Simulation summary

α-cristobalite SiO2(101) with 4.9 single silanols per nm², gain peak (mostly the O-H stretch of weakly hydrogen-bonded OH bonded to Si) in the infrared difference spectrum (after less before, reacting groups only, field normal to the surface, 20 cm-1 line width) of the step O-SiMe3* + SiH2Cl2 → O-SiH2Cl* + SiMe3Cl (earlier: SiMe3(NMe2) binds at O-H and loses NMe2 as HNMe2), 1.6 nm² cell; r²SCAN+rVV10 (remark: such values missed their lab check in r2SCAN+rVV10; the product may have lower forms); ν̃_harm: 3743 cm⁻¹